DFT results

Crystal  Case  Method  Remark  Result
gas-phase reaction Hf(NEt2)4 + H2O → Hf(NEt2)3(OH) + HNEt2  -  ωB97M-V//PBE0-D3(BJ)  not checked against measurements; the reactants first form a complex; the barrier from the reactants' complex may be much higher  activation enthalpy at 298 K (one step, from separated reactants) -26.1 kJ/mol; Gibbs energy of activation at 298 K and 1 bar (one step, from separated reactants) 23 kJ/mol; Gibbs energy of activation at 500 K and 1 bar (one step, from separated reactants) 57 kJ/mol; Gibbs energy of activation at 700 K and 1 bar (one step, from separated reactants) 90 kJ/mol
the gas-phase reaction Co(tmeda)Cl2 → Co(CH3N(CH2)CH2CH2N(CH3)CH3)Cl + HCl  tmeda: tetramethylethylenediamine  ωB97M-V  this method missed its lab check on main-group barriers; the saddle lies below the separated products; a bond opens before this saddle, over an unknown barrier  activation enthalpy at 298 K (one step) 236.0 kJ/mol; activation entropy at 298 K and 1 bar (one step) -1 J/(mol K)
gas-phase reaction TaI5 + H2S → TaI4(SH) + HI  -  PBE0-D3(BJ)  not checked against measurements; the saddle lies below the separated products; the barrier from the reactants' complex may be much higher  activation enthalpy at 298 K (one step, from separated reactants) 8.4 kJ/mol; activation entropy at 298 K and 1 bar (one step, from separated reactants) -153 J/(mol K)
gas-phase reaction ZrMe4 + H2S → ZrMe3(SH) + CH4  -  PBE0-D3(BJ)  not checked against measurements; the barrier from the reactants' complex may be much higher  activation enthalpy at 298 K (one step, from separated reactants) 9.7 kJ/mol; activation entropy at 298 K and 1 bar (one step, from separated reactants) -140 J/(mol K)
the gas-phase reaction MoO2Br2 + C6H5OH → MoO2(OC6H5)Br + HBr  second reactant: a molecular model of a phenolic hydroxyl; surface modeled: an oxidised carbon mask, or a resist  r2SCAN-D4//ωB97X-D3(BJ)  not checked against measurements  activation enthalpy at 298 K (from separated reactants, singlet path) 37.2 kJ/mol
gas-phase reaction AsF3 + H2O → AsF2(OH) + HF  -  r2SCAN-D4//PBE0-D3(BJ)  not checked against measurements; the barrier from the reactants' complex may be much higher  activation enthalpy at 298 K (one step, from separated reactants) 60.3 kJ/mol
gas-phase reaction SiMe2(NMe2)2 + HF → SiMe2F(NMe2) + HNMe2  -  ωB97M(2)//PBE0-D3(BJ)  not checked against measurements; the barrier from the reactants' complex may be much higher  activation enthalpy at 298 K (one step, from separated reactants) 9.6 kJ/mol
the gas-phase ligand exchange GeCl4 + Si2H6 → GeHCl3 + SiH3SiH2Cl  -  ωB97M-V//ωB97X-D3(BJ)  not checked against measurements  activation enthalpy at 298 K (from separated reactants, singlet path) 170.1 kJ/mol
gas-phase reaction SnH3(NEt2) → SnH2 + HNEt2  -  ωB97M-V//PBE0-D3(BJ) in PySCF  not checked against measurements  activation enthalpy at 298 K (one step) 188.9 kJ/mol
gas-phase reaction cyclo[C(CH(CH3)2)CH2CH2C(CH3)CHCH] → cyclo[C(C(CH3)2)CH2CHC(CH3)CHCH] + H2  -  r2SCAN-D4//PBE0-D3(BJ)  the same calculation in ωB97M-V missed its lab check on main-group barriers  activation enthalpy at 298 K (one step) 403.8 kJ/mol
gas-phase reaction Mo(CO)5 + Si(OH)(NH2)3 → MoH(OSi(NH2)3)(CO)5  second reactant: a molecular model of a silanol on nitride; surface modeled: silicon nitride  ωB97M-V//ωB97X-D3(BJ)  not checked against measurements  activation enthalpy at 298 K (from separated reactants, singlet path) 76.6 kJ/mol
gas-phase abstraction Ru(PhEt)(chd) + OH → Ru(cyclo[C(CH2CH2)CHCHCHCHCH])(chd) + H2O  PhEt: ethylbenzene, chd: 1,3-cyclohexadiene  ωB97M-V//ωB97X-D3(BJ)  this method missed its lab check on activation energies  activation enthalpy at 298 K (from separated reactants, doublet path) -8.6 kJ/mol
gas-phase reaction Si(CH3)3(OCH3) + Si(OH)3(Si(OH)3) → Si(CH3)3(Si(OH)3) + Si(OH)3(OCH3)  second reactant: a molecular model of an oxygen vacancy, which is an Si-Si bond; surface modeled: silica  PW6B95-D3(BJ)//ωB97X-D3(BJ)  not checked against measurements  activation enthalpy at 298 K (from separated reactants, singlet path) 124.7 kJ/mol
the gas-phase reaction MoOCl4 + HOSiH2OSiH2OH → Mo(OSiH2OSiH2OH)(OH)Cl4  second reactant: a molecular model of a pair of neighbouring silanols; surface modeled: silica  ωB97M-V//ωB97X-D3(BJ) (ωB97X-V for some structures)  not checked against measurements; a proton relay through the neighboring OH wasn't searched, and can be far lower  activation enthalpy at 298 K (from separated reactants, singlet path) 96.7 kJ/mol
gas-phase reaction MoOCl4 + SiH(OSiH3)3 → MoH(O)Cl3 + SiCl(OSiH3)3  second reactant: a molecular model of a hydride; surface modeled: silica  PBE0-D3(BJ)//ωB97X-D3(BJ)  not checked against measurements; part of the path wasn't followed, so the barrier may be higher  activation enthalpy at 298 K (from separated reactants, singlet path) 50.4 kJ/mol
gas-phase reaction La(OtBu)3 + NH3 → La(NH2)(OtBu)2 + tBuOH  -  PBE0-D3(BJ)  not checked against measurements; the saddle lies below the separated products; the reactants first form a complex; the barrier from the reactants' complex may be much higher  activation enthalpy at 298 K (one step, from separated reactants) -10.6 kJ/mol; activation entropy at 298 K and 1 bar (one step, from separated reactants) -148 J/(mol K)